First-principles data

* film of P63/mmc NiAs(10-10) on Fm-3m Ag(111): r²SCAN+rVV10 work of separation 1.71 J/m², shortest distance across 2.56 Å, contact potential 0.48 eV
* film of Pm-3m HfIr3(100) on Fm-3m PaAs(100): r²SCAN+rVV10 work of separation 5.12 J/m², shortest distance across 2.73 Å, contact potential 1.86 eV
* film of Fm-3m Ni(100) on I4/mmm Sr3Ti2O7(001): r²SCAN+rVV10 (remark: this method failed a lab check: work of separation) work of separation 1.23 J/m²
* film of C2/c Ta2O5(110) on P42/nmc Zn3P2(101): r²SCAN+rVV10 work of separation 1.10 J/m², shortest distance across 1.97 Å, interface dipole -0.37 eV
* Im-3m Ta(110) on Cmcm CsCuO(110): r²SCAN+rVV10 (remark: this method failed a lab check: work of separation) work of separation 0.44 J/m²
* film of Pmn21 Cu2CdGeS4(010) on R-3m NaN3(11-20): r²SCAN+rVV10 work of separation 0.30 J/m², shortest distance across 2.07 Å, interface dipole 1.11 eV
* film of Pm-3m LaAlO3(110) on Fm-3m AgBr(100): r²SCAN+rVV10 work of separation 0.63 J/m², shortest distance across 2.25 Å, interface dipole -0.37 eV
* Fm-3m LaTe(100) on I4/mmm Sr4As2O(101): r²SCAN+rVV10 (remark: this method failed a lab check: work of separation) work of separation 0.77 J/m²
* I4/mmm PbF4(001) on P63/mmc LiO(10-12): r²SCAN+rVV10 work of separation 2.36 J/m², shortest distance across 1.78 Å, interface dipole 2.93 eV
* film of Fdd2 Au2O3(110) on R-3m KTbS2(10-14): r²SCAN+rVV10 work of separation 2.72 J/m², shortest distance across 2.25 Å, interface dipole 1.73 eV
* Na(110) on B-ended W2B(001) (CuAl2 structure): r²SCAN+rVV10 work of separation 1.48 J/m², work of adhesion (at most twice the metal's surface energy) 0.53 J/m², contact angle 0 degrees, spacing 2.08 Å
* film of P-3m1 TiS2(0001) on Pnma BaCO3(100): r²SCAN+rVV10 work of separation 0.29 J/m², shortest distance across 2.89 Å, interface dipole 0.21 eV